Calculated properties

* zinc-blende InSb [F-43m], Gd substituting for In, 12.5% Gd: GGA-PBEsol theoretical energy gap between occupied and unoccupied states 0.000 eV
* In₈As₇Sb [P-4m2, tetragonal], Si_In defect (next to 3 As and 1 Sb), substituted fraction x = 1/16: GGA-PBEsol theoretical energy gap between occupied and unoccupied states 0.000 eV
* Mg4Zn4S5Te3 [P3m1], Br substituting for Te (site 3 of 3), 1 in 9: GGA-PBEsol theoretical energy gap between occupied and unoccupied states 0.000 eV
* H₂VO₃ [C2/c, monoclinic], Ta_V defect, dopant: Ta, 12.5%: r²SCANh theoretical energy gap between occupied and unoccupied states 0.000 eV, total magnetic moment per cell 8 μB, maximum spin magnetic moment on a single atom 1.081 μB
* Ge11C [C2], neutral Ge vacancy (site 3 of 6), 24-atom cell: HSE theoretical energy gap between occupied and unoccupied states 0.081 eV
* MoWSSe₃ [P-6m2, hexagonal], Sb_Mo defect, substituted fraction x = 1/6: HSE (remark: doubtful: a missing or small moment may come from starting with too little spin, or none) theoretical energy gap between occupied and unoccupied states 0.000 eV, total magnetic moment per cell 0.000 μB, maximum spin magnetic moment on a single atom 0.000 μB
* B24AuSi7 [P1], middle pair: GGA-PBEsol (remark: doubtful: the cell isn't fully relaxed) theoretical energy gap between occupied and unoccupied states 0.041 eV
* ZrTe5 [Cmcm], Sc substituting for Zr, 1 in 6: vdW-DF-C09 theoretical energy gap between occupied and unoccupied states 0.000 eV